DFT (r2SCAN) gives AsNSr₂Zn (space group P2₁/m, No. 11) a G of 35 GPa and an elastic modulus of 88 GPa.

DFT (r2SCAN) predicts that AlCo₃Fe₂ (space group Cmmm, No. 65) has a formation enthalpy of -0.32 eV atom⁻¹.

DFT-PBEsol predicts that Co₄HfSbSn₂Ti₂ (space group Imm2, No. 44) (remark: the magnetic order is undecided) has a largest atom-resolved magnetic moment of 0.75 Bohr magnetons, a saturation magnetisation μ_0M_s of 0.07 T, an absolute DOS spin polarization at E_F of 92 % and a FM stabilisation energy against the most favourable competing order of 1 meV per magnetic atom.

r²SCAN+U+rVV10 gives Br₂Fe (space group Pnma, No. 62) an E(lowest non-altermagnetic order) − E(lowest altermagnetic order) of 2.2 meV per magnetic atom.

DFT (r2SCAN) predicts that CuMnFeO4 (space group P4122) has a magnetic moment of 0.00 μ_B/atom.

r²SCAN+rVV10 gives LaNbSe₅V₂ (space group P1, No. 1) a volumetric mass density of 6.31 g/cm^3, a formation energy with respect to competing phases of 81 meV/atom, a cohesive energy (E_coh) of 5.18 eV atom⁻¹ and a density of states at the Fermi level of 0.15 per eV per atom.

hybrid DFT (HSE06) predicts that BaMn₂N₂ (space group I4/mmm, No. 139) has a formation enthalpy of -0.49 eV atom⁻¹.

r²SCAN+rVV10 gives GeMoO₅ (space group P4/nmm, No. 129) a volume of 12.8 Å3/atom.

DFT (r2SCAN) predicts that NiPSb (space group Cc, No. 9) has a G of 49 GPa and an elastic modulus of 122 GPa.

spin-polarised G₀W₀@HSE06 (with PBEsol+U's spin-orbit coupling added) predicts that KMoO₂ (space group R3̄m, No. 166) (start: HSE06) has a fundamental gap from one-shot GW on top of HSE06 including spin–orbit effects of 3.66 eV, a conduction-band-edge exchange splitting ΔE_ex (G₀W₀/HSE06 + SOC) of 0.00 eV and an offset of the lowest unoccupied d level above the conduction band edge from HSE06-based G₀W₀ including spin-orbit coupling of 0.00 eV.

r²SCAN+rVV10 gives Sb₅TiY₄ (space group P3̄m1, No. 164) a volumetric mass density of 6.01 g/cm^3, a formation energy with respect to competing phases of 21 meV/atom, a cohesive energy (E_coh) of 4.85 eV atom⁻¹ and a density of states at the Fermi level of 0.21 per eV per atom.

DFT (r2SCAN) predicts that Al₇Si₈ (space group P2/m, No. 10) (non-spin-polarized) has a formation enthalpy of 0.10 eV atom⁻¹.